First-principles data

| compound | theory | remark | result |
|---|---|---|---|
| lanthanum oxide (0001) with a gallium (010) overlayer | r²SCAN+rVV10 with HSE06 band edges | - | n-type Schottky barrier height 1.87 eV |
| monolayer bismuth oxychloride stacked on monolayer antimony telluride | r²SCAN+rVV10 with HSE06 band edges | - | CBM of BiOCl relative to Sb2Te3 -0.213 eV |
| titanium digermanide (010)/hexagonal molybdenum disulfide (0001) interface | r²SCAN+rVV10 | this method failed a lab check: work of separation | work per unit area to separate the interface into two free surfaces 0.367 J/m2 |
| P-6m2 WC(10-10) on I-42m Cu2HgSiTe4(001) | r²SCAN+rVV10 | this method failed a lab check: work of separation | work per unit area to separate the interface into two free surfaces 0.993 J/m2 |
| dicobalt silicide (001)/RbSmO2 (0001) interface | r²SCAN+rVV10 with HSE06 band edges | this method failed a lab check: a barrier's change between two metals on one substrate; 4f levels left out | n-type Schottky barrier height 4.21 eV; p-type Schottky barrier height 0.673 eV |
| Pnma SrZrO3(010) on Fd-3m Ge(100) | r²SCAN+rVV10 | - | work per unit area to separate the interface into two free surfaces 1.17 J/m2; shortest film–substrate distance 1.86 angstrom; interface dipole -1.05 eV |
| RbTbSe2 (0001)/Bi2Te2S (0001) interface | r²SCAN+rVV10 with HSE06 band edges | 4f levels left out | VBM of RbTbSe2 relative to Bi2Te2S 1.12 eV; CBM of RbTbSe2 relative to Bi2Te2S 3.42 eV |
| neodymium (0001)/RbTmS2 (10-14) interface | r²SCAN+rVV10 | - | shortest film–substrate distance 2.81 angstrom; interface dipole 1.16 eV |